Calculated properties

Task: estimate the r²SCAN result for the (100) surface of Mn2Fe in C2/m (4.3 Å film).
Answer: work function 4.51 eV

Task: estimate the GGA-PBEsol result for a (110)-oriented surface of CsCl-type LuCd (thickness t = 12.8 Å).
Answer: work function 3.90 eV

Task: estimate the HSE12s result for a (11-20) thin film of LaFe2Si (thickness: approx. 8 Å, indexing: ordered cell, substitution: Os for outermost Fe) (remark: doubtful).
Answer: work function 3.51 eV

Q: What does mBEEF give for the (110) surface of Mg2HfZn3 in P4/mmm (8.9 Å film)?
A: The work function is 4.00 eV.